{"compound": "Ga4PAsSb2", "space_group": "P-4m2, #115", "method": "rSCAN", "formation energy per atom [eV per atom]": -0.31}
{"compound": "Al2Ga2N2AsSb", "space_group": "Pmm2, #25", "method": "LDA", "formation energy per atom [eV per atom]": -0.43}